Formula  Symmetry  Case  Method  Remark  Mean atomic volume [Å³/atom]
CrIrTe4  C2/m  -  r²SCAN+rVV10  -  25.2
Zr0.75Ce0.25O2  P21/c  random alloy  DFT (r2SCAN)  -  12.4
Ti$_{3}$Al$_{0.25}$In$_{0.75}$C  Pm$\bar{3}$m, #221  random solid solution  DFT (r2SCAN)  -  15.0
Gd0.5Ho0.5TaO4  P2/c  random alloy  DFT (r2SCAN)  -  12.3
LaV$_{x}$Ti$_{1-x}$O$_{3}$ (x = 0.25)  Pnma, #62  random solid solution  r²SCAN+U  -  12.5
Sn$_{x}$Rh$_{1-x}$S (x = 0.75)  Pnma, #62  random solid solution  r²SCAN+rVV10  The cell didn't keep the structure that is given, since its atoms moved up to 2.5 Å from their sites, so its values are those of a distorted form  21.9
CuAl$_{x}$Rh$_{1-x}$O$_{2}$ (x = 0.233)  R$\bar{3}$m, #166  random solid solution  DFT (r2SCAN)  -  11.3
CsLiCN2  P2/c  -  DFT (r2SCAN)  -  16.1
In$_{2}$O$_{2.938}$Se$_{0.062}$  Ia$\bar{3}$, #206  random solid solution  DFT (r2SCAN)  -  13.3
YInI4  C2/m  -  r²SCAN+rVV10  -  42.4
(La$_{x}$Gd$_{1-x}$)$_{2}$O$_{3}$ (x = 0.625)  P$\bar{3}$m1, #164  random solid solution  DFT (r2SCAN)  -  15.6
Pt(Se$_{1-x}$S$_{x}$)$_{2}$ (x = 0.6285)  P$\bar{3}$m1, #164  random solid solution  r²SCAN+rVV10  -  19.8
Sc$_{3}$Se$_{4}$  C2/m, #12  -  DFT (r2SCAN)  -  22.9
Pb$_{x}$Mg$_{1-x}$Se (x = 0.489)  Fm$\bar{3}$m, #225  random solid solution  r²SCAN+rVV10  -  24.7
W$_{x}$Hf$_{1-x}$S$_{2}$ (x = 0.949)  R3m, #160  random solid solution  r²SCAN+rVV10  The semilocal gap was 0.12 eV narrower at other k-points than at the end members' valleys, so the gap is too wide by about that  18.2
(Sb$_{x}$Bi$_{1-x}$)$_{2}$Se$_{3}$ (x = 0.625)  Pnma, #62  random solid solution  r²SCAN+rVV10  -  28.1
ZnCuPt$_{2}$  I4/mmm, #139  -  DFT (r2SCAN)  -  13.8
Ru$_{x}$Fe$_{1-x}$Si (x = 0.233)  Pm$\bar{3}$m, #221  random solid solution  DFT (r2SCAN)  -  10.8
TlCd2InCl8  C2/m  -  r²SCAN+rVV10  -  27.3
CuSc$_{x}$Ga$_{1-x}$O$_{2}$ (x = 0.9)  R$\bar{3}$m, #166  random solid solution  DFT (r2SCAN)  -  12.5
YCr$_{x}$Mn$_{1-x}$O$_{3}$ (x = 0.5)  Pnma, #62  random solid solution  r²SCAN+U  -  11.2
La6TiGe2S14  P3  -  DFT (r2SCAN)  -  23.7
V$_{3}$Si$_{0.75}$Sb$_{0.25}$  Pm$\bar{3}$n, #223  random solid solution  DFT (r2SCAN)  -  13.3
Ta2V0.25Co0.75O6  P42/mnm  random alloy  r²SCAN+U  -  11.5